{"formula": "[Pb(C₂H₅O₇P₂)(H₂O)₃]⁻(aq)", "case": "roughly square pyramidal, singlet, ligand bound by 2 phosphoryl O, protonated at alcohol O and phosphoryl O; ligand, in any protonation state: 1-hydroxyethane-1,1-diphosphonate", "xc": "ωB97M-V/SMD//B3LYP-D4 with no outer waters", "IAO charge on Pb [e]": 1.29, "net IAO charge of the 1-hydroxyethane-1,1-diphosphonate ligand [e]": -2.39, "average H2O ligand charge (IAO) [e]": 0.03, "IAO charge on the most positive H [e]": 0.419}